Calculated properties

According to r²SCAN, monoclinic K<sub>2</sub>Ag<sub>2</sub>F<sub>9</sub> [C2/m] (remark: the magnetic order is undecided) has a largest local moment of 0.77 μB, a saturation magnetization of 0.00 T and a lowest energy among non-FM spin configurations, referenced to FM of 0.0 meV per magnetic atom.
At the r²SCAN level, rhombohedral Gd<sub>2</sub>RhAl<sub>6</sub>Si<sub>4</sub> [R-3m] (remark: the magnetic order is undecided) shows a largest local moment of 7.07 μB, a saturation magnetization of 0.66 T, an abs((N_↑ − N_↓)/(N_↑ + N_↓)) at E<sub>F</sub> of 14 % and a lowest energy among non-FM spin configurations, referenced to FM of 2 meV per magnetic atom.
According to r²SCAN, tetragonal Rh<sub>2</sub>MnGe [I4/mmm] has a largest local moment of 3.90 μB, a saturation magnetization of 1.05 T and an abs((N_↑ − N_↓)/(N_↑ + N_↓)) at E<sub>F</sub> of 71 %. In the lab, Rh2MnGe (L2_1 Heusler, Fm-3m) shows a saturation moment per atom of 1.16 μB.
At the r2SCAN+U+rVV10 level, LiNiPO4·3H2O [P3] (remark: the magnetic order is undecided) shows a largest local moment of 1.73 μB, a saturation magnetization of 0.19 T and a lowest energy among non-FM spin configurations, referenced to FM of 0.0 meV per magnetic atom.